At the RPBE//rev-vdW-DF2 level, the reaction Mo(acac)2* → Mo(acac)* + acac* on Mo(111) (acac: acetylacetonate) (remark: this method puts whole depositions too far uphill) shows a reaction energy E_rxn, non-interacting separate adsorbates of -0.19 eV.